DFT results

According to r2SCAN+rVV10, alpha-Bi2O2(SeO3) (Aem2) has a distance between the nearest selenium and oxygen atoms of 1.70 Å and a distance between the nearest bismuth and oxygen atoms of 2.06 Å.

According to r2SCAN, Ta2S3 (P6322) has a distance between the nearest tantalum and sulfur atoms of 2.47 Å.

At the r2SCAN+U+rVV10 level, BiMnCl6 (C2) shows a distance between the nearest manganese and chlorine atoms of 2.28 Å and a distance between the nearest bismuth and chlorine atoms of 2.64 Å.

According to r2SCAN+rVV10, LiSn2BrCl4 (C2/m) has a distance between the nearest lithium and chlorine atoms of 2.54 Å, a distance between the nearest tin and chlorine atoms of 2.76 Å and a distance between the nearest tin and bromine atoms of 3.09 Å.

At the r2SCAN level, ordered Sc0.25Al0.75N (Cm) shows a distance between the nearest aluminum and nitrogen atoms of 1.86 Å and a distance between the nearest scandium and nitrogen atoms of 2.01 Å.

At the r2SCAN+rVV10 level, La2SiBr2 (P-3m1) shows a distance between the nearest lanthanum and silicon atoms of 3.06 Å and a distance between the nearest lanthanum and bromine atoms of 3.09 Å.

At the r2SCAN+U level, double perovskite BaLaMn2O6 shows a distance between the nearest manganese and oxygen atoms of 1.94 Å, a distance between the nearest lanthanum and oxygen atoms of 2.66 Å and a distance between the nearest barium and oxygen atoms of 2.77 Å.

At the r2SCAN level, Mo5As4 (I4/m) shows a distance between the nearest molybdenum and arsenic atoms of 2.49 Å and a first-neighbor distance r(Mo–Mo) of 2.79 Å.

According to r2SCAN, BiTa3O9 (P21/m) has a distance between the nearest tantalum and oxygen atoms of 1.84 Å and a distance between the nearest bismuth and oxygen atoms of 2.41 Å.

According to r2SCAN+rVV10, CaAu2F12 (P-4m2) has a distance between the nearest gold and fluorine atoms of 1.89 Å and a distance between the nearest calcium and fluorine atoms of 2.48 Å.

According to r2SCAN, TaNiP (Pnma) has a distance between the nearest nickel and phosphorus atoms of 2.26 Å and a distance between the nearest tantalum and phosphorus atoms of 2.59 Å.

According to r2SCAN, CuNbO3F (P-1) has a distance between the nearest niobium and oxygen atoms of 1.77 Å, a distance between the nearest copper and oxygen atoms of 1.86 Å and a distance between the nearest copper and fluorine atoms of 1.97 Å.

According to r2SCAN, MnNb4S8 (P63/mmc) has a distance between the nearest niobium and sulfur atoms of 2.45 Å and a distance between the nearest manganese and sulfur atoms of 2.51 Å.

According to r2SCAN, Ba2ZnTeO6 (R-3m) has a distance between the nearest tellurium and oxygen atoms of 1.93 Å, a distance between the nearest zinc and oxygen atoms of 2.01 Å and a distance between the nearest barium and oxygen atoms of 2.81 Å.

According to r2SCAN, Gd3CuO6 (P-1) has a distance between the nearest copper and oxygen atoms of 1.83 Å and a distance between the nearest gadolinium and oxygen atoms of 2.23 Å.

At the r2SCAN+rVV10 level, TlAcI (R-3m) shows a first-neighbor distance r(Tl–Tl) of 2.98 Å, a distance between the nearest thallium and actinium atoms of 3.28 Å and a distance between the nearest actinium and iodine atoms of 3.43 Å.

At the r2SCAN+rVV10 level, ordered GeSe0.5S0.5 (P21/m) shows a distance between the nearest germanium and sulfur atoms of 2.43 Å and a distance between the nearest germanium and selenium atoms of 2.54 Å.

At the r2SCAN level, Zr2Al4C5 (R-3m) shows a distance between the nearest aluminum and carbon atoms of 1.94 Å and a distance between the nearest zirconium and carbon atoms of 2.36 Å.

According to r2SCAN, Cu2CdSiS4 (Pmn21) has a distance between the nearest silicon and sulfur atoms of 2.14 Å, a distance between the nearest copper and sulfur atoms of 2.29 Å and a distance between the nearest cadmium and sulfur atoms of 2.54 Å.

According to r2SCAN+rVV10, BaYGa (Cmcm) has a first-neighbor distance r(Ga–Ga) of 2.66 Å, a distance between the nearest yttrium and gallium atoms of 3.03 Å and a distance between the nearest barium and gallium atoms of 3.51 Å.

According to r2SCAN+rVV10, BaMnS2 (Cmcm) has a distance between the nearest manganese and sulfur atoms of 2.35 Å and a distance between the nearest barium and sulfur atoms of 3.19 Å.

According to r2SCAN, Ag3BiS3 (P21/c) has a distance between the nearest silver and sulfur atoms of 2.44 Å and a distance between the nearest bismuth and sulfur atoms of 2.57 Å.

At the r2SCAN level, Ho2ReC2 (Pnma) shows a distance between the nearest rhenium and carbon atoms of 1.91 Å and a distance between the nearest holmium and carbon atoms of 2.47 Å.

According to r2SCAN, ZrRhP (Pnma) has a distance between the nearest rhodium and phosphorus atoms of 2.42 Å and a distance between the nearest zirconium and phosphorus atoms of 2.70 Å.

According to r2SCAN+rVV10, AgIn5Te8 (P-42m) has a distance between the nearest indium and tellurium atoms of 2.77 Å and a distance between the nearest silver and tellurium atoms of 2.78 Å.

At the r2SCAN+U level, α-nickel molybdate (C2/m) shows a distance between the nearest molybdenum and oxygen atoms of 1.72 Å and a distance between the nearest nickel and oxygen atoms of 1.99 Å.

According to r2SCAN+U, Ca2V3O8 (C2/m) has a distance between the nearest vanadium and oxygen atoms of 1.83 Å and a distance between the nearest calcium and oxygen atoms of 2.30 Å.

According to r2SCAN+U, manganese(II) metaphosphate (C2/c) has a distance between the nearest phosphorus and oxygen atoms of 1.47 Å and a distance between the nearest manganese and oxygen atoms of 2.08 Å.

According to r2SCAN+U, La2Mo2O7 (Pnnm) has a distance between the nearest molybdenum and oxygen atoms of 1.98 Å and a distance between the nearest lanthanum and oxygen atoms of 2.34 Å.

According to r2SCAN, Gd2ZnO4 (C2/m) has a distance between the nearest zinc and oxygen atoms of 1.84 Å and a distance between the nearest gadolinium and oxygen atoms of 2.26 Å.

At the r2SCAN+rVV10 level, SnGe2As3 (C2/m) shows a distance between the nearest germanium and arsenic atoms of 2.46 Å, a first-neighbor distance r(Ge–Ge) of 2.46 Å and a distance between the nearest tin and arsenic atoms of 2.61 Å.

At the r2SCAN level, Sc3Cu4Ge4 (Immm) shows a distance between the nearest copper and germanium atoms of 2.40 Å and a distance between the nearest scandium and germanium atoms of 2.83 Å.